Calculated properties

Calculations on MnS₂ (R-3m) with HSE06 yield a calculated minimum direct band gap of 1.36 eV.